First-principles data

dicobalt hexacarbonyl tert-butylacetylene adsorbed on α-cristobalite SiO2(101) with 4.9 Si-CH3 per nm², coverage 0.61 per nm², intact
functional: RPBE-D3//r²SCAN+rVV10
remark: not checked against measurements
adsorption energy (negative if bound): -0.61 eV

indium phosphide (InP), S dopant on a P site (S_P)
functional: DD-RSH-CAM
remark: this method missed its lab check
highest stable charge: 1 e
lowest stable charge: 0.00 e

amorphous TiO2 with 4.1 OH per nm², reaction SiMe2(NMe2)2 → SiMe2(NMe2)* + NMe2* (SiMe2(NMe2)2 = bis(dimethylamino)dimethylsilane), 1.46 nm² cell
functional: optB88-vdW//r²SCAN+rVV10
remark: not checked against measurements; one patch of a glass that a learned potential made
reaction energy (from the separated reactants to the adsorbed products, with the surface annealed): -1.59 eV

gas-phase dissociative ionization e⁻ + GeMe2Cl2 → GeMeCl2 + CH3⁺ + 2 e⁻
functional: B2GP-PLYP-D3(BJ)//ωB97X-D3(BJ)
remark: not checked against measurements
thermochemical threshold energy at 0 K: 13.12 eV

Si(100)-(2×1), with one H on each dimer atom, band of the bend of SiH bonded to three Si (4 modes per cell) at the reacting site after the step Si-H* + RuCp2 → Si-Ru(C5H5)* + CpH, 1.2 nm² cell
functional: r²SCAN+rVV10
remark: not checked against measurements; this method's intensities are noisy on Si and Ge, and weak ones by twofold or more; the product may have lower forms
infrared intensity (per cell, field normal to the surface): 0.2 km/mol

Ba7Al4Ge9 (Fmm2), r2SCAN structure, axes c < a < b
functional: PBEsol
ballistic conductance per area (across the (111) plane): 0.150 ×10¹⁵ S/m²

reaction HCl* → Cl* + H* on Al/Ni-terminated NiAl(110) precovered with 8.5 O per nm², 0.94 nm² cell
functional: RPBE//rev-vdW-DF2
remark: the barrier may be too high, as the path starts above the reactants' lowest state; the surface itself rearranges; the layer rearranges into a higher form than its reference, and a lower one may exist; the reactant is unbound in this method, so this means little
activation barrier from the adsorbed reactant: 0.77 eV

amorphous InGaZnO4 with 6.9 OH per nm², reaction O-SiHCl2* + H2O → O-SiHCl(OH)* + HCl (co-reactant's ligand exchange; following O-H* + SiHCl3 → O-SiHCl2* + HCl; the grafted Si is bonded to one O of the surface), 1.16 nm² cell
functional: r²SCAN+rVV10
remark: one patch of a glass that a learned potential made; the saddle covers only part of the step
Bader charge of the reacting Si atom at the transition state: 3.09 e
Bader charge of the reacting Cl atom at the transition state: -0.73 e
Bader charge of the reacting O atom at the transition state: -1.29 e
Bader charge of the reacting H atom at the transition state: 0.62 e